Calculated properties

DFT-r2SCAN run on rhombohedral Ga4HgSb4Se [R3m, #160], Al substitutional on Ga (AlGa) (site 4 of 4), 1 in 16 finished: substitution energy E_sub = -0.05 eV
DFT-HSE06 run on cubic potassium scandium ruthenium oxide K2ScRuO6 [Fm-3m, #225], neutral Sc-on-Ru antisite defect (ScRu), 40-atom cell, from the pure elements (remark: doubtful: it includes the strain energy of another functional's geometry) finished: defect formation energy = -0.71 eV
PET-OMat-S (machine-learned potential) run on trigonal intermetallic CaZn2Bi2 [P-3m1, #164] finished: mean atomic volume = 28.5 Å³ per atom
BLYP run on tetragonal strontium titanium oxide Sr3TiO5 [I4/mcm, #140], Na substitutional on Sr (NaSr) (10-fold site), 1 in 12 finished: net spin magnetization integrated over the cell = 1.003 μB, maximum atom-resolved spin moment = 0.189 μB
DFT-r2SCAN run on cubic indium nickel antimonide InNiSb [F-43m, #216], neutral Sb-on-Ni antisite defect (SbNi), 24-atom cell (remark: doubtful) finished: average DOS within approximately ±0.4 eV of the Fermi level = 0.422 states/eV per atom
DFT-PBEsol run on MoCu2Al6 [P-3m1], neutral Mo-on-Al antisite (4-fold site), 36-atom cell, from the pure elements (remark: doubtful: the cell's symmetry or starting geometry may have kept it from a lower structure) finished: defect formation energy = 1.97 eV
DFT-PBEsol run on (11-20)-oriented rhombohedral titanium iron cobalt antimonide Ti2FeCoSb2 surface [R3m, #160], 8.2 Å film (remark: doubtful: the smearing may have much effect on the result) finished: magnetic moment = 0.16 μB/atom
DFT-HSE06 run on (11-20)-oriented rhombohedral BiKSeTe surface [R3m, #160], 6.6 Å film finished: calculated band gap E_g = 1.59 eV
PBE0 run on CaGd2O4 [Fd-3m], neutral Gd vacancy, 28-atom cell finished: calculated largest energy gap near the Fermi level = 4.024 eV, net spin magnetization integrated over the cell = 46 μB, maximum atom-resolved spin moment = 6.931 μB
DFT-PBEsol run on trigonal Al5As3InP3 [P3m1, #156], neutral In-on-Al antisite defect (InAl) (site 3 of 5), 36-atom cell finished: average DOS within approximately ±0.4 eV of the Fermi level = 0.257 states/eV per atom
MS-PBEl run on Sc2HfGa [P4/mmm], (110) surface, 4.5 Å film finished: average DOS within approximately ±0.2 eV of the Fermi level = 0.971 states/eV per atom
HSE03 run on rhombohedral BiAlO3 [R3c] finished: calculated band gap E_g = 3.79 eV
HSE06+D3(BJ) run on HfZr2SnSe8 [P-3m1], neutral Hf vacancy, 48-atom cell (remark: doubtful: the cell, or its vacuum, may be too small for this result) finished: calculated largest energy gap near the Fermi level = 0.806 eV, calculated HOMO-LUMO energy gap ΔE_HL = 0.806 eV
DFT-PBEsol run on tetragonal intermetallic Co2Al3 [I4/mmm, #139], neutral Co vacancy (VCo), 25-atom cell, Al-rich finished: defect formation energy = -0.31 eV
DFT-r2SCAN run on orthorhombic AgAlSTe [I2_12_12_1, #24] finished: formation enthalpy = -0.64 eV per atom
DFT-HSE06 run on tetragonal GeN8Si4Sn [I-4, #82], neutral Si-on-N antisite defect (SiN) (next to 2 Si), 28-atom cell finished: calculated largest energy gap near the Fermi level = 1.222 eV, calculated HOMO-LUMO energy gap ΔE_HL = 1.104 eV, net spin magnetization integrated over the cell = 1 μB, maximum atom-resolved spin moment = 0.184 μB
DFT-r2SCAN run on intermetallic Cu3Sn, (0001)-oriented film, about 8 Å thick, with In for the outermost Sn finished: vacuum work function = 4.60 eV
DFT-PBEsol run on tetragonal ordered AlP0.4Sb0.6 [I-4m2, #119] finished: hole eff. mass (directional harmonic avg.) = 0.225 m_e, polycrystalline shear modulus in the Voigt-Reuss-Hill approximation = 33.87 GPa, E_VRH = 86.43 GPa, C11 = 117.4 GPa, C12 = 28.22 GPa
DFT-r2SCAN run on monoclinic barium strontium tantalum oxide Ba2SrTaO6 [P2_1/c, #14], K substitutional on Sr (KSr), 1 in 4 finished: substitution energy E_sub = 5.25 eV
DFT-r2SCAN run on tetragonal intermetallic NbNi2Zn3 [P4/mmm, #123], Mn substitutional on Ni (MnNi), 1 in 8 finished: average DOS within approximately ±0.4 eV of the Fermi level = 0.524 states/eV per atom, spin polarization near E_F = -6.43 %, maximum atom-resolved spin moment = 3.822 μB
DFT-HSE06 run on triclinic cadmium mercury zinc telluride Cd2Hg3Zn2Te7 [P1, #1], Ga substitutional on Hg (GaHg) (site 3 of 3), 1 in 6 finished: calculated largest energy gap near the Fermi level = 0.695 eV, calculated HOMO-LUMO energy gap ΔE_HL = 0.000 eV
PET-OMAD-S (machine-learned potential) run on (001)-oriented orthorhombic hafnium platinum germanide HfPtGe surface [Pnma, #62], 15.3 Å film finished: surface energy per unit area = 2.08 J/m2
DFT-r2SCAN run on manganese phosphide Mn3P, (001)-oriented film, about 9 Å thick, with V for the outermost Mn (remark: doubtful) finished: average DOS within approximately ±0.2 eV of the Fermi level = 0.656 states/eV per atom, spin polarization near E_F = -2.13 %, maximum atom-resolved spin moment = 3.263 μB
DFT-r2SCAN run on trigonal tungsten molybdenum chromium nitride W3MoCrN5 [P3m1, #156], Sn substitutional on Mo (SnMo), 1 in 4 finished: average DOS within approximately ±0.4 eV of the Fermi level = 0.588 states/eV per atom